formula & symmetry & case & theory & theoretical maximum bandgap in the neighbourhood of the Fermi energy [eV] & theoretical E$_{gap}$ (HOMO-LUMO) [eV] \\
\hline
GaAlAsSb & Pmm2 & Cd$_\text{Ga}$, sublattice concentration 1/8 & r2SCAN & 0.433 & 0.000 \\